Simulation summary

| compound | symmetry | functional | heat of formation [eV atom⁻¹] |
|---|---|---|---|
| LiOsCa2O6 (lithium osmium calcium oxide) | Fm-3m, #225 | rVV10 | -2.18 |
| CoPtB | Ima2 | MACE-MPA-0 (machine-learned potential) | -0.14 |